At the HSE06 ΔSCF level, an In atom (bonded to 5 O at 2.12 to 2.35 Å and 1 N at 2.26 Å; bonded to the added N; 1.0 Å into the amorphous InGaZnO4 from the interface) at an O vacancy with added NH (charge +2; 1.4 Å into the amorphous InGaZnO4 from the interface) in a stack of Al2O3 on InGaZnO4 (both amorphous) (remark: atoms' shifts narrowly missed their lab check; one small model of the interface; includes a wider rearrangement of the stack; the passivant doesn't stay bonded at the defect) shows an In 3d core-level shift (CLS) referenced to the same atom in the defect-free cell of 0.28 eV.
According to HSE06 on r²SCAN+rVV10 geometries, P21/c Hf0.5Zr0.5O2 with 6.25% of the cations replaced by Y, charge-balanced by O vacancies at 1.56% site concentration (in-plane lattice fixed to the polar phase's (001) plane at +1% biaxial strain, most stable orientation of this phase, one Hf15Zr15Y2O63 special quasirandom structure) (remark: not checked against measurements) has a computed bandgap energy (counting any defect levels) of 5.3 eV.
At the ωB97M-V//ωB97X-D3(BJ) level, the gas-phase dissociative electron attachment e⁻ + AsHMe → AsH + CH3⁻ (remark: not checked against measurements) shows a 0 K thermochemical threshold energy of 2.46 eV.
According to B2GP-PLYP-D3(BJ)//ωB97X-D3(BJ), the gas-phase dissociative electron attachment e⁻ + YCl3 → YCl2 + Cl⁻ (remark: not checked against measurements) has a 0 K thermochemical threshold energy of 1.72 eV.
According to GGA-PBEsol, the jump of one host Ti atom into a neighboring Ti vacancy in Al2Ti [Cmmm] (2.99 Å jump with fractional vector 0.5, 0.19, 0, with the a axis shorter than b) (remark: not checked against measurements; not relaxed in its magnetic state) has an energy barrier Eb of 2.40 eV.
At the r2SCAN meta-GGA level, interstitial F in amorphous In-Ga-O with an In/Ga atomic ratio of 1/2 (defect charge -1, fluoride anion with Ga–F and In–F bonds of 1.95 and 2.11 Å, respectively) (remark: a learned potential made the glass) shows a highest harmonic vibrational frequency of the defect atoms (host fixed) of 469 cm^-1 and a net charge on that F (Bader partitioning) of -0.79 e.
According to r²SCAN+rVV10, an α-In2Se3-type Ga2S3 monolayer (at +2% biaxial strain, uniform polarization reversal at fixed lattice, starting with the fourfold metal below and sixfold above, s is the path length over all atoms) (remark: not checked against measurements) has an energy relative to the start at s = 2.14 Å of 52.6 meV per 5-atom cell.
According to ωB97M(2)//PBE0-D3(BJ), the gas-phase reaction Mg(OtBu)2 + H2O → Mg(OH)(OtBu) + tBuOH (remark: not checked against measurements; the saddle lies below the separated products; the reactants first form a complex; the barrier from the reactants' complex may be much higher) has a one-step activation enthalpy at 298 K relative to the separated reactants of -79.9 kJ mol⁻¹.
According to PBE0-D3(BJ)//ωB97X-D3(BJ), the gas-phase dissociative electron attachment e⁻ + MoCpH(CO) → MoCp(CO)⁻ + H (remark: not checked against measurements; a ground state's spin is unsure) has a 0 K thermochemical threshold energy of 1.82 eV.
At the HSE06-D3(BJ) on r²SCAN+rVV10 geometries level, an antiparallel bilayer of WSi2N4 on MoSi2N4 in AbBcBbA AcCbCcA stacking (sites lettered from the bottom, anions in capitals, strained to a common lattice) (remark: not checked against measurements; sensitive to the layer spacing, which this method didn't relax) shows an energy relative to AbBcBbA BaAcAaB stacking of 114.90 meV per unit cell.
At the r²SCAN-D4//PBE0-D3(BJ) level, the gas-phase reaction Hf(NMe2)3(OiPr) → Hf(NMe2)3(OH) + propene (remark: not checked against measurements) shows a reaction enthalpy at 298 K of 73.2 kJ mol⁻¹.
At the r²SCAN with a full core hole level, an O atom (neighbours Ga at 1.84 Å (which has 4 O), Zn at 1.98 Å (4 O), In at 2.17 Å (5 O), Ga at 2.27 Å (5 O)) in amorphous InGaZnO4 with a low mass density of 5.53 g cm⁻³ (pristine, quenched model 1, 1 eV broadening, energies calibrated against the measured ZnO peak) (remark: such values missed their lab check; a learned potential made the glass) shows a X-ray absorption onset E_onset at the O K edge (0.25 Mb criterion) of 532.34 eV, an O K-edge absorption centroid position in the 528–548 eV window of 539.02 eV, a photon energy of the 1st of 3 absorption maxima at the oxygen K edge of 533.8 eV, a position of the 2nd of 3 oxygen K-edge absorption peaks of 539.1 eV and a position of the 3rd of 3 oxygen K-edge X-ray absorption peaks of 542.7 eV.
According to r²SCAN+rVV10//rev-vdW-DF2, the reaction Rh(CH3C(O)CHC(CH2)O)(acac)2* → Rh(acac)2* + CH3C(O)CHC(CH2)O* on Rh(211) (acac: acetylacetonate) (remark: the same calculation in rev-vdW-DF2 missed its lab check; the slab's lower magnetic state isn't used) has an ETS − EIS, with the adsorbed reactant as initial state of 1.09 eV.
According to rev-vdW-DF2//r²SCAN+rVV10, the reaction CoCp2 → Co(C5H5)* + C5H5* (CoCp2 = bis(cyclopentadienyl)cobalt) at a full inhibitor layer of (dimethylamino)trimethylsilane (bound by SiMe3(NMe2) → SiC5H14N* + ½ H2; 2.0 per nm²), less one molecule per cell, on clean cobalt (0001) surface (1.47 nm² periodic slab model) (remark: not checked against measurements; from a constrained structure, not a true saddle; the inhibitors move aside, over an unknown barrier) has a transition-state level, with the zero of energy at the separated reactants of 0.05 eV, a surface reaction barrier starting from the adsorbed state of 1.20 eV and an ETS(inhibited) − ETS(uninhibited), each at its best site of 0.92 eV.
At the r²SCAN + SOC + Boltzmann transport with a constant mean free path level, filled skutterudite LaFe4P12 (after r2SCAN structural relaxation) (remark: the same calculation in r2SCAN missed its lab check) shows an ordinary Hall effect (OHE) coefficient at 295 K (weak field, negative for electrons) of 7.24 ×10⁻¹⁰ m³/C.
At the r2SCAN meta-GGA level, polar orthorhombic (Pca21) Hf0.5Zr0.5O2 with Sc on 12.5% of the cation sites and Nb on 12.5% of the cation sites (stress-free, one quasi-random Hf12Zr12Sc4Nb4O64 cell, single domain, axis 1 the long one and 3 along the polarization as counted from fluorite) (remark: not checked against measurements) shows a second-order elastic constant C11 of 323 GPa, a second-order elastic constant C22 of 382 GPa, a second-order elastic constant C33 of 379 GPa, a second-order elastic constant C23 of 120 GPa, a second-order elastic constant C13 of 86 GPa and a second-order elastic constant C12 of 118 GPa.
At the RPBE//r²SCAN+rVV10 level, the reaction O-H* + O-Ru(EtCp)* → (O)2Ru* + EtCpH (later ligand exchange; following O-H* + Ru(EtCp)(dmpd) → O-Ru(EtCp)* + Hdmpd; the grafted Ru is bonded to one O and one OH of the surface; dmpd = 2,4-dimethylpentadienyl) on amorphous SiO2 with 4.1×10¹⁴ OH/cm² (1.45 nm² simulation cell) (remark: r2SCAN+rVV10 missed its lab check on barriers; a spin crossing wasn't calculated; may be largely strain; one patch of a glass that a learned potential made) shows an activation energy of 1.00 eV, an activation energy of the reverse reaction starting from the adsorbed products of 0.19 eV and an overall activation energy, largest rise from any state to a later one, with desorption included of 3.12 eV.
According to ωB97M-V/SMD//B3LYP-D4, the Y2O3 model cluster YCl2(H2O)-OY(OH)2(H2O) at the second transition state of its yttrium–oxygen bond scission by HCl in aqueous medium (3 further explicit waters, etchant at 1 mol/L, its parts already together, a path on which the metal first binds the new group; at this point: 2 H transfers) has a Wiberg bond index (WBI) for the Y-O bond to the departing group of 0.25, a partial charge on the central Y from IAO population analysis of 1.12 e and an IAO atomic charge on the departing O atom of -0.69 e.
At the binary-encounter-Bethe (BEB) theory on Hartree-Fock orbitals with an ωB97M-V threshold level, gaseous YCl2(NHMe) (name: dichloro(methylamido)yttrium) (remark: not checked against measurements; Hartree-Fock's electronic state may differ from DFT's) shows an electron-impact TICS at 70 eV of 15.5 Å², an electron-impact TICS at 100 eV of 15.0 Å², an electron-impact TICS at 200 eV of 11.8 Å², an electron-impact TICS at 500 eV of 6.84 Å² and an electron-impact TICS at 1000 eV of 4.12 Å².
According to ωB97M-V//ωB97X-D3(BJ), the gas-phase dissociative ionization e⁻ + SiH(NEt2)2 → SiH(NEt2)⁺ + NEt2 + 2 e⁻ (remark: not checked against measurements) has a 0 K thermochemical threshold energy of 9.90 eV.
According to BEEF-vdW on rescaled rev-vdW-DF2 geometries, a layer of atomic F on the Al-terminated θ-CuAl2(001) surface (5.5 F atoms/nm²) (remark: the same calculation in rev-vdW-DF2 missed its lab check on pure metals) has a mean adsorption energy per F atom (F taken from gaseous HF minus ½ H2, negative if exothermic) of -1.80 eV.
At the r²SCAN + Boltzmann transport level, D022 Al3Ti(112) with a flat, clean surface ((1×1) surface cell) (remark: this method missed its lab check on pure metals) shows a degree of diffuse electron scattering, 1 - p (0 when purely specular) of 0.671, a current-direction-averaged slope of film resistivity versus inverse thickness per surface, thick-film limit of 16.94 μΩ cm nm, a dρ/d(1/t) per surface in the thick-film limit, J ∥ [11-1] of 17.68 μΩ cm nm, a dρ/d(1/t) per surface in the thick-film limit, J ∥ [1-10] of 16.15 μΩ cm nm, a complement of the specularity parameter, 1 - p, before structural relaxation (0 for specular scattering) of 0.655 and a thickness-normalised excess resistivity Δρ·d for one surface of a thick film, 100% diffuse scattering of 25.25 μΩ cm nm.
At the DFT-LDA level, gadolinium-doped HfO2 in the polar Pca2_1 phase, Gd on 6.25% of cation sites with compensating V_O on 1.56% of O sites ((111) thin film under +1% epitaxial strain, equal biaxial, one Hf30Gd2O63 SQS supercell, single-domain, Cartesian 1 along the longest lattice vector of the polar cell, 3 along +P with fluorite as the zero of polarization) (remark: not checked against measurements) shows an effective piezoelectric coefficient d33,f of a clamped film along the film normal of -0.85 pm/V.
At the scalar-relativistic r²SCAN level, an isolated pair of neutral Si and Lu atoms (lowest electronic state found, the interaction energy over the bare nuclei's repulsion) (remark: not checked against measurements) shows a screening function φ(2 Å) of -5.61e-05 and a screening function φ(2.2 Å) of -0.000285.